crystal; case; theory; remark; removal energy (at the easiest site found, with any ligands taken from the surface) [eV]
Si(111), with one Cl on each top Si atom, after adsorbing 3.5 Cl per nm²; removal of one surface atom as SiCl3(g), 1.15 nm² cell; HSE06//r2SCAN+rVV10; "not checked against measurements; a rebuilt layer, which a real surface needn't reach; an upper bound; its electronic state is in doubt"; 1.78